We ran HSE06 on r2SCAN+rVV10 geometries on a free-standing (010) slab of polar orthorhombic (Pca21) ZrO2 with 6 cation layers (polar direction c, 3 O → 2 N exchanges at a density of 1 per 27 Å² on each side) (remark: not checked against measurements; the k-mesh can miss a band edge) and found that its ionisation energy (mean of both faces) is 5.74 eV, its electron affinity (mean of both faces) is 2.31 eV and its computed band gap (counting any surface states) is 3.43 eV.

When a Cl atom (bonded to Ti of the surface) of reacted SiCl4 (split into Cl3Si (on Ti) and Cl (on Ti)) on clean (100) surface of TiN (adsorbed at a surface density of 0.86 × 10¹⁴ per cm²) is calculated with RPBE ΔSCF on r2SCAN+rVV10 geometries (remark: its lab check passed, but had no case like this; other products may be lower), the core-level Cl 2p3/2 binding energy (from the Fermi level, calibrated to one measured line) is 197.94 eV.

We ran ωB97M-V//ωB97X-D3(BJ) on the reactant complex of the gas-phase ligand exchange Ta((CH3)3CN)(N(CH3)2)3 + AlH3 → TaH((CH3)3CN)(N(CH3)2)2 + AlH2(N(CH3)2) (S = 0) (remark: not checked against measurements) and found that its enthalpy at 298 K relative to the separated reactants is -169.2 kJ/mol.

We ran RPBE on rescaled PBEsol geometries on a freestanding 0.52 nm (100) film of cobalt in Fm-3m (3 monolayers, 300 K, transport along [001]) (remark: not checked against measurements) and found that its ballistic conductance per width is 10.7 G₀/nm, its ballistic conductance per cross-sectional area is 1.56 ×10¹⁵ S/m², its ratio to the bulk's ballistic conductance per area is 0.950, its ratio to the bulk's conductivity (at the same constant relaxation time) is 1.10 and its share of the ballistic conductance in the majority spin channel is 36 %.

When the reaction O-H* + PH2(tBu) → O-PH(tBu)* + H2 (PH2(tBu) = (tert-butyl)phosphine) on amorphous HfO2 surface bearing 6.7 OH groups per nm² (1.19 nm² surface unit cell) is calculated with HSE06-D3(BJ)//r2SCAN+rVV10 (remark: not checked against measurements; one patch of a glass that a learned potential made; other bonds change too; the gaseous product is hardly bound there), the reaction energy (from the separated reactants to the adsorbed products) is 0.56 eV.

We ran r2SCAN-D4//ωB97X-D3(BJ) on gaseous MoCp(CO)3 (name: tricarbonyl(cyclopentadienyl)molybdenum) and found that its vertical ionization energy is 7.80 eV and its adiabatic ionization energy is 7.47 eV.

We ran a mean-field microkinetic model on rev-vdW-DF2 (worse than guessing on published processes) on thermal ALD of IrSi on Si-terminated IrSi(011) (axes b < a < c) from Ir(C2H4)2Cp, then Si3H8 (doses: 10 Pa for 2 s then 100 Pa for 10 s, with 5 s purges) (remark: this model missed its lab check; growth from the precursor alone may be false; the model has no sink for the precursor's carbon, so any that stays limits growth; self-limited growth, off the film's composition, with solid C favoured) and found that its net Ir growth per cycle (300 °C) is 1.5 atoms/nm², its net Si growth per cycle (300 °C) is 2.5 atoms/nm², its net Ir growth per cycle (400 °C) is 4.6 atoms/nm² and its net Si growth per cycle (400 °C) is 7.6 atoms/nm².

When the gas-phase dissociative ionization e⁻ + GeHMe2 → GeHMe⁺ + CH3 + 2 e⁻ is calculated with B2GP-PLYP-D3(BJ)//ωB97X-D3(BJ) (remark: not checked against measurements), the thermochemical threshold energy at 0 K is 10.43 eV.

We ran RPBE on r2SCAN+rVV10 geometries on one Ag atom on free-standing monolayer h-BN with a 21.8° tilt boundary of pentagons and heptagons, with B-B bonds (remark: not checked against measurements) and found that its barrier to pass through the sheet from where it lands (from above) is 5.54 eV and its barrier to pass through the sheet from where it lands (from below) is 5.11 eV.

We ran r2SCAN meta-GGA on an In atom (bonded to 6 O; 3.99 Å from the defect) at an O vacancy holding two H (charge 0; as two H on metals; the missing O was bonded to 3 In and 1 Zn; nearest metals In at 1.8 Å, Zn at 2.0 Å, In at 2.2 Å, In at 2.6 Å and Ga at 3.5 Å) in glassy InGaZnO4 (remark: such values missed their lab check, which had only other elements; a learned potential made the glass; includes a lasting rearrangement of the glass) and found that its quadrupole coupling C_Q of ¹¹⁵In is -290 MHz and its field-gradient asymmetry η is 0.89.

We ran r2SCAN on r2SCAN+rVV10 geometries on an F atom (bonded to W, and to Si of the surface; F-W 2.13 Å, F-surface Si 1.83 Å) of intact adsorbed WF6 on bare, unpassivated NiSi(010) (space group No. 62, Pnma setting, b shortest) (adsorbed at a surface density of 0.89 × 10¹⁴ per cm²) (remark: the thin slab distorts; the surface is metastable, as it has a lower form; partly dissociated, with a bond stretched by over 18%; at best metastable, as a reacted form is lower) and found that its Bader charge of F (ground state) is -0.82 e, its Bader charge of F (with the core hole, counting its charge) is -0.10 e and its adsorbate's gain of Bader electrons with the core hole (which overstates the charge transfer) is 0.49.

When a complex of a H interstitial defect and Sc incorporated on the Ga sublattice in gallium(III) nitride (net magnetization 1 μB (q = 0), 0 μB (q = -1)) is calculated with HISS (remark: one charge is never the lowest (negative U); the pair isn't bound at some charges; such values missed their lab check), the relaxation energy (charge 0, from the geometry of charge -1) is 0.95 eV, the Huang Rhys factor (charge 0, from the geometry of charge -1) is 21, the effective phonon energy (charge 0, along the 0/-1 configuration coordinate) is 43 meV, the relaxation energy (charge -1, from the geometry of charge 0) is 1.24 eV, the Huang Rhys factor (charge -1, from the geometry of charge 0) is 24 and the effective phonon energy (charge -1, along the 0/-1 configuration coordinate) is 49 meV.

When the reaction SnCl4(g) + H* → SnCl3* + HCl(g) (exchange with a surface group; the two bonds swap partners) at a surface Ge atom next to Si on Si(001)-(2×1)-H surface (surface cell area 2.36 nm²) is calculated with ωB97M-V//r2SCAN+rVV10 (remark: not checked against measurements; a lower path may exist), the activation barrier (from the adsorbed state) is 1.61 eV, the transition-state energy (relative to the separated reactants) is 1.13 eV, the reverse barrier (from the adsorbed products) is 1.97 eV and the overall barrier (largest rise from any state to a later one, desorption included) is 1.61 eV.

When an N vacancy with added O near the interface of SiO2 on the polar faces of GaN (depth 1.3 Å in the GaN, Ga-polar (0001) face against SiO2, interface 1) is calculated with HSE06 hybrid DFT (remark: one site in one model), the net spin moment (charge state +1) is 0.00 μB, the length of the O atom's shortest bond, to Ga (charge state +1) is 2 Å and the intrinsic atomic orbital (IAO) charge of the O atom (charge state +1) is -0.71 e.

When tetragonal (P42/nmc) ZrO2 with Si on 12.5% of the cation sites, the dopants occupying adjacent cation planes in turn, normal to the b axis of the polar phase (Zr28Si4O64 cell at its equilibrium lattice parameters) is calculated with DFT-LDA (remark: the same calculation in r2SCAN+rVV10 missed its lab check), the energy relative to the antipolar Pbca phase is -176.6 meV per formula unit.

When the reaction hfac* → CHC(CF3)O* + CF3CO* on Rh(211) (hfac: hexafluoroacetylacetonate) is calculated with harmonic transition-state theory on r2SCAN+rVV10//rev-vdW-DF2 (remark: the same calculation in rev-vdW-DF2 missed its lab check on barriers; the slab's lower magnetic state isn't used), the log10 of the forward rate constant in s⁻¹ (200 °C) is 4.2, the log10 of the forward rate constant in s⁻¹ (300 °C) is 5.9, the log10 of the forward rate constant in s⁻¹ (400 °C) is 7.1 and the log10 of the backward rate constant in s⁻¹ (300 °C, per site at unit coverages) is 4.7.